| Formula | Symmetry | System | Method | Remark | Result |
|---|---|---|---|---|---|
| Mg2CuInS4 | I-42m | (100) face, thickness t = 14.0 Å | HSEsol | - | calculated direct band gap 2.407 eV |
| PtAl3 | Pnma | (010) face, thickness t = 11.5 Å | v2-sregTM | - | work function Φ 3.98 eV |
| CoAgCu5 | P1 | palladium on the copper site (next to 1 Ag, 1 Co and 10 Cu), substitution level 1/20 | SevenNet-0 (machine-learned potential) | - | ΔE_sub -0.47 eV |
| ZrSnPtS6 | P3m1 | tantalum on the zirconium site, substitution level 1/4 | r2SCAN+D3(BJ)-ATM | doubtful | total magnetic moment per cell 0.124 Bohr magnetons; maximum local spin moment 0.039 Bohr magnetons |
| RuN2 | Pnnm | nickel on the ruthenium site, substitution level 1/8 | r2SCAN+rVV10 | - | ΔE_sub 0.10 eV |
| Ag9Ga2Sn | P4/mmm | - | TM | doubtful | electronic density of states near the Fermi level (within about 0.4 eV) 0.336 states/eV per atom |
| Ba2SbSnP | P21/m | (010) face, thickness t = 6.9 Å | HSEsol | - | ionization energy 3.73 eV |
| Ca4PBr5 | C2/m | - | HSE06 | - | a-axis length 18.32 Å; unit cell dimension b 4.226 Å; lattice parameter c 8.340 Å |
| Cs2TiF6 | Fm-3m | (110) face, thickness t = 9.5 Å | HISS+SOC | - | calculated direct band gap 8.093 eV |
| HfSnSe2Te2 | P3m1 | Cl substituting for Te (next to 3 Sn), 1 in 8 | LDA | doubtful: it includes the strain energy of another functional's geometry | ΔE_sub -1.85 eV |
| monoclinic V6C5 | C2/m | neutral vacancy on the carbon sublattice (site 3 of 3), supercell size: 33 atoms | TM | - | electronic density of states near the Fermi level (within about 0.4 eV) 0.537 states/eV per atom |
| KNaSn2Cl6 | R3 | neutral vacancy on the tin sublattice (3-fold site), 30-atom supercell, elemental reference states | r2SCAN+D3(BJ)-ATM | - | ΔE_f 1.27 eV |
| Ti4Fe2As3 | - | (010)-oriented film, approximately 11 Å in thickness, {10-10}-oriented in the parent hexagonal frame, niobium in place of the outermost titanium | PBEsol+DMFT | - | largest screened d-shell local moment in the paramagnetic phase 2.063 Bohr magnetons; largest instantaneous d-electron local moment 2.434 Bohr magnetons |
| Sc3Se2S2 | C2/m | (110) face, thickness t = 3.5 Å | PBEsol | - | work function Φ 4.18 eV |
| Cu4InGaAl2S8 | Amm2 | - | SCAN | doubtful: it includes the strain energy of another functional's geometry | E_f -0.81 eV per atom |
| Ru2Pt2NiAl5 | P4/mmm | - | MACE-MPA-0 (machine-learned potential) | - | bulk elastic modulus 198 GPa |